Simulation summary

Within HSE06, InScSe3Zn in Cmcm, #63 is found to have a high-frequency dielectric constant of 8.59, a n of 2.93, a birefringence Δn of 0.020, a sub-bandgap reflectance of 0.241 and an electronic polarizability αe of 24.7 Å³ per formula unit.

Positive charge carriers (holes) in L12 Al3Sc was studied in r2SCAN + spin-orbit coupling (remark: The undoped crystal's own electrons and holes change the coefficient by 10 μV/K or more up to 10²¹ per cm³ at 300 K, up to 10²¹ at 600 K and up to 10²¹ at 900 K, and the second set's often at heavier doping and lower temperature too. Those values hang on the overlap, and on giving electrons and holes the same relaxation time. r2SCAN can close a real gap. HSE06 gives these bands no gap), where its Seebeck coefficient α for a doping density of 1e+18/cm³ at 900 K equals 2 μV/K, its Seebeck coefficient α for a doping density of 1e+19/cm³ at 900 K equals 2 μV/K, its Seebeck coefficient α for a doping density of 1e+20/cm³ at 900 K equals 2 μV/K and its Seebeck coefficient α for a doping density of 1e+21/cm³ at 900 K equals 2 μV/K.

Within r2SCAN + spin-orbit coupling, electrons in LuCuO2 in P63/mmc is found to have a Seebeck coefficient α for a doping density of 1e+18/cm³ at 600 K of -551 μV/K, a Seebeck coefficient α for a doping density of 1e+19/cm³ at 600 K of -355 μV/K, a Seebeck coefficient α for a doping density of 1e+20/cm³ at 600 K of -180 μV/K and a Seebeck coefficient α for a doping density of 1e+21/cm³ at 600 K of -100 μV/K.

Within r2SCAN+rVV10 and r2SCAN, AgIn3Se5 in P1, #1 (remark: signs depend on the cell's orientation) is found to have an e21 component of the piezoelectric stress tensor of 0.06 C m⁻², an e22 component of the piezoelectric stress tensor of 0.01 C m⁻², an e23 component of the piezoelectric stress tensor of 0.06 C m⁻², an e24 component of the piezoelectric stress tensor of 0.04 C m⁻², an e25 component of the piezoelectric stress tensor of -0.17 C m⁻² and an e26 component of the piezoelectric stress tensor of 0.09 C m⁻².

Within HSE06 + spin-orbit coupling, Ta2PdS6 in C2/m is found to have an intrinsic conductivity per relaxation time σ/τ at room temperature along the least conductive axis of 0.00077 ×10¹⁸ per Ω m s, an intrinsic conductivity per relaxation time σ/τ at 600 K along the least conductive axis of 0.032 ×10¹⁸ per Ω m s and an intrinsic conductivity per relaxation time σ/τ at 900 K along the least conductive axis of 0.13 ×10¹⁸ per Ω m s.

Holes in Ag3PO4 in I-42m was studied in r2SCAN + spin-orbit coupling (remark: The undoped crystal's own electrons and holes change the coefficient by 10 μV/K or more up to 10¹⁹ per cm³ at 600 K and up to 10²⁰ at 900 K, and the second set's often at heavier doping and lower temperature too. Those values, of which some even have their sign reversed, hang on the gap, and on giving electrons and holes the same relaxation time. r2SCAN usually makes a gap too narrow. HSE06 gives these bands a gap of 1.64 eV), where its peak thermoelectric power factor per relaxation time at room temperature equals 20 ×10¹⁰ W/(m K² s), its peak thermoelectric power factor per relaxation time at 600 K equals 40 ×10¹⁰ W/(m K² s) and its peak thermoelectric power factor per relaxation time at 900 K equals 47 ×10¹⁰ W/(m K² s).

Within r²SCAN, Bi2BrHoO4 in P4/mmm, #123 (remark: 4f levels left out) is found to have an E above hull of 0.0 meV atom⁻¹, a density of 8.73 g/cm³ and an E_form (SOC) of -2.103 eV atom⁻¹.

Within r²SCAN, Cu2SeSiTe2 in Cmc21, #36 is found to have a maximum polar LO phonon wavenumber of 371 cm-1.